When the perfect 0° (screw) dislocation in cubic AlP (space group F-43m) (Burgers vector 1/2⟨110⟩, line along ⟨110⟩, core structure: shuffle set, in the middle of a six-membered ring, dipole array with cores 19 Å apart) is calculated with DFT (r2SCAN) (remark: not checked against measurements), the minimum aluminum-phosphorus bond length at the dislocation core is 2.30 Å and the largest Al–P bond distance in the core region is 2.57 Å.